Computed values

orthorhombic Pd6 Sn9 Zr5 (Pnna), (001) surface | r²SCAN | CO adsorption energy (r2SCAN): -0.07 eV
Pd2Ti4N3 (P-3m1), (0001) surface, slab: large | r²SCAN | CO adsorption energy (r2SCAN): -0.90 eV
orthorhombic In12 Mg2 P1 Sn10 Te23 (Imm2), (103) surface | r²SCAN | CO adsorption energy (r2SCAN): -0.45 eV
tetragonal As2 Zr1 (P4/nmm), (001) surface | r²SCAN | CO adsorption energy (r2SCAN): -0.62 eV
cubic Ir1 Si2 (Fm-3m), (111) surface | r²SCAN | CO adsorption energy (r2SCAN): -1.26 eV
orthorhombic Hf5 In5 Ru8 (Cmmm), (100) surface, slab: large | r²SCAN | CO adsorption energy (r2SCAN): -0.19 eV
tetragonal Al1 Ge1 Ru2 Si1 (P4/mmm), (001) surface, slab: large | r²SCAN | CO adsorption energy (r2SCAN): -0.54 eV
orthorhombic Au1 Ca2 Ni1 (Amm2), (001) surface | r²SCAN | CO adsorption energy (r2SCAN): -2.13 eV
orthorhombic Cs1 Nb2 O4 (Pmm2), (100) surface, slab: large | r²SCAN | CO adsorption energy (r2SCAN): -0.21 eV
tetragonal Ir2 Na1 Si2 (I4/mmm), (100) surface, slab: large | r²SCAN | CO adsorption energy (r2SCAN): -2.41 eV
Li5V12O30 (C2/m), (001) surface, slab: large | r²SCAN | CO adsorption energy (r2SCAN): -0.11 eV
tetragonal Al1 Pt2 Ru2 Ti2 (I4/mmm), (001) surface, slab: large | r²SCAN | CO adsorption energy (r2SCAN): -1.43 eV
monoclinic Al3 W1 (C2/m), (001) surface, slab: large | r²SCAN | CO adsorption energy (r2SCAN): -0.84 eV
monoclinic Bi2 Co1 Ir1 Se2 (P21), (001) surface | r²SCAN | CO adsorption energy (r2SCAN): -2.01 eV
Ti4Ta2Sn3C4 (P-6m2), (0001) surface, slab: large | r²SCAN | CO adsorption energy (r2SCAN): -0.04 eV
monoclinic C1 Hf2 N2 Zr1 (C2/c) | r²SCAN | CO adsorption energy (r2SCAN): -1.13 eV
orthorhombic Ge1 Pt2 Si1 (Pmn21) | r²SCAN (remark: −1.55 eV on another face) | CO adsorption energy (r2SCAN): -0.70 eV
trigonal Ge1 Ni3 Si5 (P3m1), (0001) surface | r²SCAN | CO adsorption energy (r2SCAN): -0.28 eV
orthorhombic Cs1 Ge2 Pd1 Pt1 (F222), (001) surface, slab: large | r²SCAN | CO adsorption energy (r2SCAN): -0.35 eV
tetragonal Mo1 O4 Ta1 (I41md), (100) surface | r²SCAN | CO adsorption energy (r2SCAN): -1.38 eV | H2O adsorption energy (r2SCAN): -1.32 eV | adsorption energy of CO relative to that of H2O at the r²SCAN level: -0.06 eV
trigonal Cu1 Te1 (P3m1), (0001) surface | r²SCAN | CO adsorption energy (r2SCAN): -0.31 eV | COOH adsorption energy (r2SCAN): -0.60 eV | adsorption energy of CO relative to that of COOH at the r²SCAN level: 0.30 eV
AgAu2Zn2 (C2/m), (11-2) surface | r²SCAN | CO adsorption energy (r2SCAN): -0.31 eV | r²SCAN ΔE_ads(C): 3.95 eV | ΔE(C*) − ΔE(CO*) computed with r2SCAN: 4.26 eV